According to PBEsol on HSE06 geometries, C on Si's site next to Mg on Si's site in 4H-SiC (space group P63mc) (4H polytype, charge +1, spin 3/2, on the hexagonal site of Si and the quasi-cubic site of Si, about Cs symmetry, nucleus: Si with 4 C at 1.87 to 1.88 Å, 1.87 Å from the atom with the most spin) has a Voronoi atomic spin population ρ of 0.011 electrons. At the HSE06 hybrid DFT level, Au on Si's site next to Ga on Si's site in diamond cubic Si (space group Fd-3m) (charge 0, spin 1, about C3v symmetry, nucleus: Au with 3 Si at 2.42 Å and 1 Ga at 2.66 Å, part of the defect and with the most spin) (remark: the ground state is unsure) shows a Voronoi atomic spin population ρ of 0.335 electrons, a N$_s$↑ − N$_s$↓ in the atom's PAW sphere of -0.009 electrons, a p-orbital spin population in the atom's PAW sphere of 0.166 electrons and an integrated d spin density inside the atomic PAW sphere of 0.067 electrons. At the HSE06 hybrid DFT level, a $\mathrm{Te_{As}}$-$\mathrm{Vac_{Ga}}$ pair in zinc blende GaAs (space group F-43m) (charge 0, spin 1, about C3v symmetry, nucleus: Ga with 4 As at 2.44 to 2.47 Å, 2.44 Å from the atom with the most spin, mean of 3 alike) (remark: the ground state is unsure; probably depends on the cell's size) shows a Voronoi atomic spin population ρ of 0.007 electrons, a N$_s$↑ − N$_s$↓ in the atom's PAW sphere of -0.003 electrons and an integrated d spin density inside the atomic PAW sphere of 0.006 electrons. At the HSE06 hybrid DFT level, a $\mathrm{W_{Hf}}$-$\mathrm{Vac_{O}}$ pair in monoclinic HfO$_2$ (charge 0, spin 1, on the O site with 4 Hf at a mean 2.20 Å, about C1 symmetry, nucleus: Hf with 6 O at 2.01 to 2.27 Å, 3.32 Å from the atom with the most spin) shows a Voronoi atomic spin population ρ of -0.021 electrons, a N$_s$↑ − N$_s$↓ in the atom's PAW sphere of -0.001 electrons, a p-orbital spin population in the atom's PAW sphere of -0.001 electrons and an integrated d spin density inside the atomic PAW sphere of -0.008 electrons. According to PBEsol on HSE06 geometries, C on O's site next to Nb on Zr's site in monoclinic ZrO2 (space group P21/c) (charge 0, spin 1/2, on the O site with 4 Zr at a mean 2.21 Å, about C1 symmetry, nucleus: Nb with 6 O at 1.94 to 2.33 Å and 1 C at 2.01 Å, part of the defect, 2.01 Å from the atom with the most spin) (remark: this charge is never the stable one) has a Voronoi atomic spin population ρ of -0.002 electrons. At the PBEsol on HSE06 geometries level, $\mathrm{Sb_{Ga}}$ in cubic GaP (charge -1, spin 1/2, about C3v symmetry, nucleus: P with 3 Ga at 2.33 to 2.34 Å, 2.99 Å from the atom with the most spin) shows a Voronoi atomic spin population ρ of 0.111 electrons. At the PBEsol on HSE06 geometries level, $\mathrm{Hg_{Si}}$ in zinc blende SiGe (an ordered alloy, charge 0, spin 1, about C3v symmetry, nucleus: Si with 4 Ge at 2.36 to 2.41 Å, 2.36 Å from the atom with the most spin, mean of 3 alike) (remark: the ground state is unsure) shows a Voronoi atomic spin population ρ of 0.013 electrons. According to r2SCAN on HSE06 geometries, a $\mathrm{Be_{C}}$-$\mathrm{Sn_{C}}$ pair in diamond (C) (charge -1, spin 1/2, about C3v symmetry, nucleus: C with 4 C at 1.54 Å, 3.95 Å from the atom with the most spin) has a Voronoi atomic spin population ρ of 0.003 electrons.